## amorphous TiO2 with 4.1 OH per nm², HfCl4 adsorbed on a full inhibitor layer of pyridine (bound by pyridine + H* → C5H6N*; 1.4 per nm²), less one molecule per cell,, 1.46 nm² cell
r2SCAN+rVV10 results
remark: one patch of a glass that a learned potential made
nearest-neighbour distance from the molecule's Cl to surface Ti: 2.59 Å
nearest-neighbour distance from the molecule's Hf to surface O: 2.13 Å
z(Hf, precursor) − z(top heavy atom, undisturbed layer): 0.9 Å
q_Bader of the adsorbed molecule: -0.10 e